Calculated properties

- amorphous oxide of In and Zn in the atomic ratio 2:1, In atom (bonded to 5 O; 3.97 Å from the defect) at interstitial H (charge +1; as a hydroxyl; nearest metals In at 2.5 Å, In at 2.6 Å, Zn at 2.7 Å, In at 2.8 Å and Zn at 2.9 Å): LAK on r²SCAN geometries (remark: such values missed their lab check, which had only other elements; a learned potential made the glass) ¹¹⁵In nuclear quadrupole coupling constant (C_Q) 154 MHz
- amorphous In-Ga-Zn oxide (In:Ga:Zn = 1:4:1), In atom (neighbours O at 2.18, 2.20, 2.21, 2.26 and 2.47 Å; H at 1.78 Å; nearest metal Zn at 3.24 Å; 1.78 Å from the defect) at an O vacancy holding two H (charge 0; as two H on metals; the missing O was bonded to 1 In, 1 Ga and 1 Zn; nearest metals Zn at 2.1 Å, Ga at 2.2 Å, In at 2.6 Å, Ga at 2.8 Å and Zn at 3.1 Å): HSE06 on r²SCAN geometries (remark: such values missed their lab check, which had only other elements; a learned potential made the glass) ¹¹⁵In nuclear quadrupole coupling constant (C_Q) -338 MHz, ηQ 0.50